{"compound": "ZrHfO4", "space_group": "Pc, monoclinic", "system": "Si_{Hf}–Mg_{Hf}, polar orthorhombic phase, Hf and Zr in alternate (001) planes, charge -1, spin 1/2, about C1 symmetry, nucleus: Mg with 6 O at 2.02 to 2.42 Å, part of the defect, 5.24 Å from the atom with the most spin", "method": "hybrid DFT (HSE06)", "remark": "this charge is never the stable one; the isotropic part lacks core polarization", "principal ²⁵Mg hyperfine value (smallest in size) [MHz]": -0.01, "principal ²⁵Mg hyperfine value (middle in size) [MHz]": 0.10, "principal ²⁵Mg hyperfine value (largest in size) [MHz]": 0.11}
{"compound": "MgO", "space_group": "Fm-3m", "system": "B on Mg's site next to F on O's site, charge +1, spin 1/2, about Cs symmetry, nucleus: Mg with 6 O at 2.04 to 2.11 Å and 1 B at 2.54 Å, 2.54 Å from the atom with the most spin, mean of 2 alike", "method": "hybrid DFT (HSE06)", "remark": "the isotropic part lacks core polarization", "principal ²⁵Mg hyperfine value (smallest in size) [MHz]": -3.66, "principal ²⁵Mg hyperfine value (middle in size) [MHz]": -3.72, "principal ²⁵Mg hyperfine value (largest in size) [MHz]": -4.16}